Calculated properties

[PBEsol] MgNaAsO4 (I-4, no. 82): elastic constant C33 = 50.56 GPa, elastic constant C44 = 19.47 GPa, Poisson's ratio (Hill average) = 0.329, longitudinal speed of sound in a polycrystal = 4.888 km/s, transverse speed of sound in a polycrystal = 2.469 km/s, elastic Debye temperature = 331.1 K
[PET-OMAD-S (machine-learned potential)] IrPt (Pmmn, no. 59): shear modulus (Hill average) = 145.5 GPa, Young's modulus (Hill average) = 376.0 GPa, Poisson's ratio (Hill average) = 0.292, longitudinal speed of sound in a polycrystal = 4.728 km/s, transverse speed of sound in a polycrystal = 2.564 km/s, elastic Debye temperature = 349.1 K
[PET-OMat-S (machine-learned potential)] Cr3Si (Pm-3n): lowest optical phonon at the zone centre (negative if imaginary) = 211.6 cm⁻¹
[PET-OMAD-S+D3(BJ) (machine-learned potential)] HfZrTiS6 (Cm): lowest optical phonon at the zone centre (negative if imaginary) = 61.90 cm⁻¹